PET-OMAD-S (machine-learned potential) gives the (0 1 0) face of InAl2GaAs3Sb [Cm, monoclinic] (10.4 Å thick layer) a surface energy per unit area of 0.60 J/m². DFT (PBEsol) gives HfZr2TaO8 [I-42m, tetragonal] a cell volume per atom of 10.9 Å3/atom. PET-OMat-S (machine-learned potential) gives Y2Pt2BiSb [R3m, rhombohedral] (remark: without LO-TO splitting) a highest optical phonon frequency at Γ of 190 1/cm. SevenNet-0+D3(BJ) (machine-learned potential) gives the (1 0 0) face of InGa2Al2P5 [Imm2, orthorhombic] (7.8 Å thick layer) a surface energy per unit area of 0.97 J/m². PBEsol+D3 gives As2S2Se [I41md, tetragonal] (remark: doubtful: it relaxed to a cell whose proportions differ from the given one's by over 8%) a formation enthalpy of -0.01 eV/atom. DFT (PBE) predicts that AuCo2NiSn4 [P2/m, monoclinic] (remark: doubtful: it includes the strain energy of another functional's geometry) has an E_mix (ref. AuNi3Sn4 and AuCo3Sn4, both P2/m) of -2.308 meV per atom. DFT (PBEsol) gives a neutral O monovacancy (site 1 of 6) in Ba2SrTi3O9 [Amm2, orthorhombic] (30-atom simulation cell) a mean outward NN displacement Δr around the defect of 0.170 angstrom and a max. displacement of host atoms of 0.245 angstrom. SevenNet-l3i5 (machine-learned potential) predicts that a neutral Te-on-Se antisite in a sheet of Sc2SeTe2 (35-atom cell, from the pure elements) has a defect formation energy of 0.97 eV. DFT (PBEsol) gives the (1 1 0) face of rock-salt TiC [Fm-3m, cubic] (9.2 Å thick layer) a calculated electronic band gap of 0.00 eV. r2SCAN+rVV10 predicts that InGaSe3 [R3m] has an orientationally averaged effective hole mass (harmonic average) of 0.691 m₀. r2SCAN+D3(BJ) predicts that a neutral H interstitial defect in ZrSeTe [P3m1, trigonal] (27-atom simulation cell) has a max. displacement of host atoms of 0.224 angstrom. PET-OMAD-S (machine-learned potential) predicts that InGaAsSb [P3m1] has a cell volume per atom of 28.5 Å3/atom.